Computed values

| Compound | Space group | Case | Functional | Remark | Result |
|---|---|---|---|---|---|
| VGeO4 | I41md | - | r²SCAN | - | energy of formation -2.26 eV per atom |
| Cd2GeSiP4 | I-4, #82 | - | GGA-PBEsol | - | elastic constant C33 103.3 GPa; elastic constant C44 51.78 GPa; Poisson's ratio (Hill average) 0.288; longitudinal speed of sound in a polycrystal 5.469 km/s; transverse speed of sound in a polycrystal 2.986 km/s; elastic Debye temperature 356.2 K |
| Ga2InPd8 | Immm, #71 | (001) surface, thickness t = 6.1 Å | HSEsol | - | density of states within about 0.2 eV of the Fermi level 0.294 states/eV per atom |
| In2ZnPdPt2Hf3 | Cm, #8 | neutral Zn interstitial, 27-atom supercell, referenced to the pure elements | MACE-MPA-0 (machine-learned potential) | - | defect formation energy 2.32 eV |
| Pb4Na2Rb2Sb3As | Cm, #8 | - | PET-MAD-S 1.6 (machine-learned potential) | - | shear modulus (Hill average) 12.16 GPa; Young's modulus (Hill average) 30.69 GPa; highest zone-centre vibration of the computed cell 159.9 cm⁻¹; energy of mixing from RbNaPb2As2 and RbNaPb2Sb2 in the P3m1 structure 5.976 meV/atom; Poisson's ratio (Hill average) 0.262; longitudinal speed of sound in a polycrystal 2.549 km/s |
| ZnAuLaCa | F-43m, #216 | (110) surface, thickness t = 10.3 Å | HSE | - | work function 2.97 eV |
| YSc4Pd5 | P4/mmm | - | MS-PBEl | - | density of states within about 0.4 eV of the Fermi level 0.599 states/eV per atom |
| Au2Y | I4/mmm, #139 | (001) surface, thickness t = 4.5 Å | r²SCAN | - | mean distance to the nearest neighbour 3.029 Å; distance between the film's outermost nuclei 3.023 Å; shortest distance between two atoms 3.023 Å |
| Bi2Mg2Ba | I4/mmm, #139 | (101) surface, thickness t = 17.6 Å | mBEEF | doubtful: it includes the strain energy of another functional's geometry | surface energy 0.49 J/m² |
| ordered ZnS0.25Te0.75 | I-42m, #121 | (100) surface, thickness t = 14.7 Å | PBEsol+D3 | - | ionization potential 4.67 eV |
| RhLaMgSi2 | I-4m2, #119 | (100) surface, thickness t = 6.2 Å | r²SCAN+SOC | doubtful: it includes the strain energy of another functional's geometry | surface energy 1.51 J/m² |
| Ni3In | Pm-3m | - | r²SCAN+rVV10 | - | density of states within about 0.4 eV of the Fermi level 0.724 states/eV per atom; spin polarisation near the Fermi level -53.13 %; largest spin moment on one atom 0.353 μB |